compound	symmetry	system	functional	conduction band minimum below the vacuum level [eV]
CdZn2SSe2	I-4m2	(100) surface, 4.0 Å film	r2SCAN+D4	3.29
Na4OI2	I4/mmm	(100) surface, 9.3 Å film	MS-PBEl	1.74